r2SCAN meta-GGA gives Zr₆RhBi (Pm-3) an avg. Bader charge (Zr) of 0.63 e, an avg. Bader charge (Rh) of -2.29 e and an avg. Bader charge (Bi) of -1.52 e.
r2SCAN meta-GGA gives RbH₃Cl₄ (R-3c) an avg. Bader charge (Rb) of 0.89 e, an avg. Bader charge (H) of 0.40 e and an avg. Bader charge (Cl) of -0.52 e.
r2SCAN meta-GGA gives VNi₂Ru (I-4m2) an avg. Bader charge (V) of 1.15 e, an avg. Bader charge (Ni) of -0.27 e and an avg. Bader charge (Ru) of -0.61 e.
r2SCAN+rVV10 gives Sn₆TeSe₂S₃ (C2/m) an avg. Bader charge (Sn) of 0.93 e, an avg. Bader charge (Te) of -0.70 e, an avg. Bader charge (Se) of -0.89 e and an avg. Bader charge (S) of -1.04 e.
r2SCAN+rVV10 gives BaCaFeSe3 (Cmcm) an avg. Bader charge (Ba) of 1.46 e, an avg. Bader charge (Ca) of 1.48 e, an avg. Bader charge (Fe) of 0.83 e and an avg. Bader charge (Se) of -1.26 e.
r2SCAN meta-GGA gives CuTi₁₆S₃₂ (R3m) an avg. Bader charge (Cu) of 0.63 e, an avg. Bader charge (Ti) of 1.86 e and an avg. Bader charge (S) of -0.95 e.
r2SCAN meta-GGA gives InIrSe₃ (P3) an avg. Bader charge (In) of 1.19 e, an avg. Bader charge (Ir) of 0.23 e and an avg. Bader charge (Se) of -0.47 e.
r2SCAN meta-GGA predicts that UCu₂As₂ (P-3m1) has an avg. Bader charge (U) of 1.65 e, an avg. Bader charge (Cu) of 0.21 e and an avg. Bader charge (As) of -1.03 e.
r2SCAN meta-GGA gives Ni₈SiAs₂ (C2/m) an avg. Bader charge (Ni) of -0.01 e, an avg. Bader charge (Si) of 0.59 e and an avg. Bader charge (As) of -0.24 e.
r2SCAN meta-GGA gives CaMg₄Au (Pmma) an avg. Bader charge (Ca) of 1.30 e, an avg. Bader charge (Mg) of 0.71 e and an avg. Bader charge (Au) of -4.14 e.
r2SCAN meta-GGA gives La₂MgZn₃In₄ (P-4m2) an avg. Bader charge (La) of 1.44 e, an avg. Bader charge (Mg) of 1.45 e, an avg. Bader charge (Zn) of -0.43 e and an avg. Bader charge (In) of -0.76 e.
r2SCAN+rVV10 gives C₁₄H₁₀FNO₂ (P2₁) an avg. Bader charge (C) of 0.19 e, an avg. Bader charge (H) of 0.07 e, an avg. Bader charge (O) of -0.96 e, an avg. Bader charge (N) of -0.77 e and an avg. Bader charge (F) of -0.70 e.
r2SCAN meta-GGA gives MgScO(BO₃) (Pmc2₁) an avg. Bader charge (Mg) of 1.77 e, an avg. Bader charge (Sc) of 2.11 e, an avg. Bader charge (B) of 2.41 e and an avg. Bader charge (O) of -1.57 e.
r2SCAN+rVV10 predicts that La₄SbAs₂P (P2/m) has an avg. Bader charge (La) of 1.66 e, an avg. Bader charge (Sb) of -1.55 e, an avg. Bader charge (As) of -1.68 e and an avg. Bader charge (P) of -1.74 e.
r2SCAN meta-GGA predicts that PdAg (C2/m) has an avg. Bader charge (Pd) of -0.12 e and an avg. Bader charge (Ag) of 0.12 e.
r2SCAN+rVV10 predicts that C₁₂H₁₈N₄O₂ (C2/c) has an avg. Bader charge (C) of 0.46 e, an avg. Bader charge (H) of 0.11 e, an avg. Bader charge (O) of -1.21 e and an avg. Bader charge (N) of -1.29 e.